DFT results

With GGA-PBE, we obtain for MnPCl8 in I-4 a theoretical density of 0.91 g/cc, an energy above the lowest-energy combination of other phases of 10 meV per atom and a cohesive energy (E_coh) of 2.68 eV atom⁻¹.
Calculations on Ac2Pt3Si in P6/mmm with GGA-PBEsol yield a theoretical density of 12.64 g/cc and a density of states at the Fermi energy of 0.60 per eV per atom.
Calculations on LaAl(BO3)2 in R-3 with r2SCAN meta-GGA yield a theoretical density of 4.47 g/cc, an energy above the lowest-energy combination of other phases of 9 meV per atom and a cohesive energy (E_coh) of 6.84 eV atom⁻¹.
Calculations on Na2LiAlF6 in P2_1/c with r2SCAN+rVV10 yield a theoretical density of 3.18 g/cc, an energy above the lowest-energy combination of other phases of -7 meV per atom and a cohesive energy (E_coh) of 4.76 eV atom⁻¹.
With r2SCAN meta-GGA, we obtain for Mo7MnC4 in P1 a theoretical density of 8.74 g/cc, an energy above the lowest-energy combination of other phases of 17 meV per atom, a cohesive energy (E_coh) of 6.20 eV atom⁻¹ and a density of states at the Fermi energy of 0.46 per eV per atom.
With r2SCAN meta-GGA, we obtain for ZrPtAl in P-6m2 a theoretical density of 9.69 g/cc, a cohesive energy (E_coh) of 5.97 eV atom⁻¹ and a density of states at the Fermi energy of 0.664 per eV per atom.
Calculations on NiSc7Cl12 in R-3 with r2SCAN+U yield a theoretical density of 2.88 g/cc and an energy above the lowest-energy combination of other phases of -35 meV per atom.
With r2SCAN meta-GGA, we obtain for Th2RuHgPb2 in P63mc a theoretical density of 11.76 g/cc, an energy above the lowest-energy combination of other phases of 40 meV per atom, a cohesive energy (E_coh) of 4.41 eV atom⁻¹ and a density of states at the Fermi energy of 0.29 per eV per atom.
Calculations on Au3TaSe4 in P-43m with r2SCAN+rVV10 yield a theoretical density of 8.30 g/cc, an energy above the lowest-energy combination of other phases of 112 meV per atom and a cohesive energy (E_coh) of 4.11 eV atom⁻¹.
With GGA-PBE, we obtain for Li2MgTiO4 in I-4m2 a theoretical density of 3.40 g/cc, an energy above the lowest-energy combination of other phases of 29 meV per atom and a cohesive energy (E_coh) of 5.43 eV atom⁻¹.
Experimentally, K2PdO2 (Immm) has a density of 4.436 g/cm³ (X-ray density, X-ray diffraction). Calculations on K2PdO2 in Immm with r2SCAN+rVV10 yield a theoretical density of 4.56 g/cc, an energy above the lowest-energy combination of other phases of -88 meV per atom and a cohesive energy (E_coh) of 3.63 eV atom⁻¹.
Calculations on Ac2CoMoO6 in P-1 with r2SCAN+U yield a theoretical density of 8.76 g/cc and an energy above the lowest-energy combination of other phases of 8 meV per atom.
With r2SCAN+rVV10, we obtain for V3AsCl3 in R-3m a theoretical density of 4.08 g/cc, an energy above the lowest-energy combination of other phases of 279 meV per atom and a cohesive energy (E_coh) of 4.20 eV atom⁻¹.
Calculations on GdPt4In in F-43m with r2SCAN meta-GGA yield a theoretical density of 15.89 g/cc, an energy above the lowest-energy combination of other phases of 2 meV per atom, a cohesive energy (E_coh) of 5.72 eV atom⁻¹ and a density of states at the Fermi energy of 0.55 per eV per atom.
Calculations on Y2SnSe5 in C2/c with r2SCAN+rVV10 yield a theoretical density of 5.78 g/cc, an energy above the lowest-energy combination of other phases of 101 meV per atom, a cohesive energy (E_coh) of 4.64 eV atom⁻¹ and a density of states at the Fermi energy of 0.08 per eV per atom.
Calculations on BeB2N2 in P6_3/mmc with r2SCAN meta-GGA yield a theoretical density of 3.20 g/cc, an energy above the lowest-energy combination of other phases of 512 meV per atom and a cohesive energy (E_coh) of 5.79 eV atom⁻¹.
Calculations on BaCrO3Cl2 in P1 with r2SCAN+rVV10 yield a theoretical density of 3.50 g/cc, an energy above the lowest-energy combination of other phases of 69 meV per atom and a cohesive energy (E_coh) of 4.67 eV atom⁻¹.
Calculations on Sc3TlC in Pm-3m with GGA-PBE yield a theoretical density of 6.18 g/cc, an energy above the lowest-energy combination of other phases of -199 meV per atom, a cohesive energy (E_coh) of 5.08 eV atom⁻¹ and a density of states at the Fermi energy of 0.08 per eV per atom.
With r2SCAN meta-GGA, we obtain for Co6NiPd in P6_3/mmc a theoretical density of 9.51 g/cc, an energy above the lowest-energy combination of other phases of 47 meV per atom, a cohesive energy (E_coh) of 4.61 eV atom⁻¹ and a density of states at the Fermi energy of 0.56 per eV per atom.
With r2SCAN+rVV10, we obtain for B7O4 in P-3m1 a theoretical density of 2.33 g/cc and a cohesive energy (E_coh) of 6.45 eV atom⁻¹.
Calculations on Co2F7 in C2/c with r2SCAN+U yield a theoretical density of 3.48 g/cc and an energy above the lowest-energy combination of other phases of 14 meV per atom.
Calculations on CsPtAs3 in Cmcm with r2SCAN+rVV10 yield a theoretical density of 5.32 g/cc, an energy above the lowest-energy combination of other phases of 409 meV per atom, a cohesive energy (E_coh) of 3.42 eV atom⁻¹ and a density of states at the Fermi energy of 0.27 per eV per atom.
Calculations on KAgHgS2 in I-4m2 with r2SCAN meta-GGA yield a theoretical density of 5.61 g/cc, an energy above the lowest-energy combination of other phases of 86 meV per atom and a cohesive energy (E_coh) of 2.56 eV atom⁻¹.
Calculations on Ta3V2Os3 in C2 with r2SCAN meta-GGA yield a theoretical density of 16.42 g/cc, a cohesive energy (E_coh) of 7.55 eV atom⁻¹ and a density of states at the Fermi energy of 0.51 per eV per atom.
Calculations on Rb2NiPdF6 in R-3m with r2SCAN+U yield a theoretical density of 5.11 g/cc and an energy above the lowest-energy combination of other phases of 1 meV per atom.
Calculations on RbTaF6 in P42/mcm with r2SCAN meta-GGA yield a theoretical density of 4.28 g/cc, an energy above the lowest-energy combination of other phases of 10 meV per atom and a cohesive energy (E_coh) of 5.26 eV atom⁻¹.
Experiment gives SnO2 (P42/mnm) a density of 6.99 g/cm³ (cassiterite, pure material) and a cohesive energy of 1381.1 kJ/mol, or 4.7714 eV per atom (enthalpy of atomisation at 298.15 K). Calculations on rutile SnO2 with r2SCAN+rVV10 yield a theoretical density of 6.95 g/cc, an energy above the lowest-energy combination of other phases of -548 meV per atom and a cohesive energy (E_coh) of 5.01 eV atom⁻¹.
Calculations on SrIn4 in R-3m with r2SCAN meta-GGA yield a theoretical density of 5.48 g/cc, an energy above the lowest-energy combination of other phases of 136 meV per atom, a cohesive energy (E_coh) of 2.55 eV atom⁻¹ and a density of states at the Fermi energy of 0.06 per eV per atom.
With r2SCAN+U, we obtain for Ca3Mn4Sc2O11 in C2/m a theoretical density of 4.37 g/cc.
Calculations on Cs3Cu3As2 in R-3m with GGA-PBE yield a theoretical density of 4.86 g/cc and a cohesive energy (E_coh) of 2.61 eV atom⁻¹.
When HgWO4 (C2/c) is measured, the density is 9.212 g/cm³ (monoclinic). With GGA-PBEsol, we obtain for HgWO4 in C2/c a theoretical density of 9.16 g/cc.
In experiments on Rb2SeCl6 (Fm-3m), the density is 3.07 g/cm³ (cubic I1_1). Calculations on Rb2SeCl6 in Fm-3m with GGA-PBE yield a theoretical density of 2.79 g/cc, an energy above the lowest-energy combination of other phases of -72 meV per atom and a cohesive energy (E_coh) of 2.59 eV atom⁻¹.